Computed values

Q: What does harmonic transition-state theory on RPBE//rev-vdW-DF2 give for the reaction AlH2Cl* → AlH2* + Cl* on Mo(110) (remark: no saddle, as the path falls straight to the products)?
A: The log10 of the forward rate constant in s⁻¹ (200 °C) is 8.8, the log10 of the forward rate constant in s⁻¹ (300 °C) is 9.4, the log10 of the forward rate constant in s⁻¹ (400 °C) is 9.8, the log10 of the backward rate constant in s⁻¹ (300 °C, per site at unit coverages) is 10.0 and the log10 of the reaction probability per collision from the gas (300 °C) is 0.0.

Q: What does harmonic transition-state theory on RPBE//rev-vdW-DF2 give for the reaction Ru(C2H5)(Cp)* → Ru(Cp)* + C2H5* on Ru(10-11) (remark: the barrier may be far too high, as the path may not begin at the reactant's lowest pose)?
A: The log10 of the forward rate constant in s⁻¹ (200 °C) is 8.9, the log10 of the forward rate constant in s⁻¹ (300 °C) is 9.6, the log10 of the forward rate constant in s⁻¹ (400 °C) is 10.1 and the log10 of the backward rate constant in s⁻¹ (300 °C, per site at unit coverages) is 1.2.